First-principles data

Crystal, Space group, Theory, Result
Cr5Fe3, Cmmm, r2SCAN meta-GGA, Bader volume averaged over Cr sites 12.7 Å^3; Bader volume averaged over Fe sites 12.4 Å^3
LiLaGe2, Pnma, r2SCAN meta-GGA, Bader volume averaged over Li sites 3.6 Å^3; Bader volume averaged over La sites 24.0 Å^3; Bader volume averaged over Ge sites 29.5 Å^3
CoNi3Pt, P21/m, r2SCAN meta-GGA, Bader volume averaged over Co sites 10.6 Å^3; Bader volume averaged over Ni sites 10.5 Å^3; Bader volume averaged over Pt sites 16.2 Å^3
K2PdF5, P4/mmm, r2SCAN meta-GGA, Bader volume averaged over K sites 20.3 Å^3; Bader volume averaged over Pd sites 11.6 Å^3; Bader volume averaged over F sites 15.6 Å^3
Fe5RhPt4, Pmmm, r2SCAN meta-GGA, Bader volume averaged over Fe sites 10.0 Å^3; Bader volume averaged over Rh sites 15.9 Å^3; Bader volume averaged over Pt sites 18.0 Å^3
Cs3Ce2SnS6, C2/m, r2SCAN+rVV10, Bader volume averaged over Cs sites 36.6 Å^3; Bader volume averaged over Ce sites 19.7 Å^3; Bader volume averaged over Sn sites 23.6 Å^3; Bader volume averaged over S sites 32.3 Å^3
VFePt6, P4/mmm, r2SCAN meta-GGA, Bader volume averaged over V sites 9.1 Å^3; Bader volume averaged over Fe sites 9.6 Å^3; Bader volume averaged over Pt sites 16.5 Å^3
Ni2IrZn3, P-3m1, r2SCAN meta-GGA, Bader volume averaged over Ni sites 11.9 Å^3; Bader volume averaged over Ir sites 18.4 Å^3; Bader volume averaged over Zn sites 10.6 Å^3
AlGeI, Cmcm, r2SCAN+rVV10, Bader volume averaged over Al sites 9.6 Å^3; Bader volume averaged over Ge sites 32.1 Å^3; Bader volume averaged over I sites 48.9 Å^3
Pd2Cu2Al3, R-3m, r2SCAN meta-GGA, Bader volume averaged over Pd sites 21.7 Å^3; Bader volume averaged over Cu sites 14.4 Å^3; Bader volume averaged over Al sites 7.6 Å^3
RuIrGaAl, Pmmm, r2SCAN meta-GGA, Bader volume averaged over Ru sites 18.2 Å^3; Bader volume averaged over Ir sites 20.8 Å^3; Bader volume averaged over Ga sites 10.1 Å^3; Bader volume averaged over Al sites 4.5 Å^3
RhCu3, Pm-3m, r2SCAN meta-GGA, Bader volume averaged over Rh sites 15.5 Å^3; Bader volume averaged over Cu sites 11.0 Å^3